First-principles data

Formula  Space group  experimental value  Method  Remark  Room-temperature resistivity [micro-ohm cm]
LaYSi$_{2}$  Pmc2$_{1}$  -  DFT-PBEsol  -  43.1
Ba2AuCu  Amm2  -  DFT-PBEsol  -  33.2
NbB$_{2}$  I4$_{1}$/amd  NbB2 (hexagonal, P6/mmm): resistivity = 32 μΩ cm  DFT-r2SCAN  -  9.5
GaAuHf$_{4}$  I422  -  DFT-PBEsol  doubtful  101.4
SrNiGa3  I4mm  -  DFT-PBEsol  -  18.5
AlMoSiN  P63mc  -  DFT-r2SCAN  -  54.0
GaAg$_{3}$  Pm-3m  -  DFT-r2SCAN  -  9.0
Cu$_{4}$PtAg  F-43m  -  DFT-r2SCAN  -  9.9
NiMo$_{3}$  Pm-3n  -  DFT-r2SCAN  -  57.2
W$_{2}$Mo  Cmme  -  DFT-PBEsol  -  6.0
CuPt$_{3}$Ca$_{2}$  R-3m  -  DFT-PBEsol  -  20.1
SnZr$_{4}$PN$_{2}$  P-6m2  -  DFT-r2SCAN  -  24.5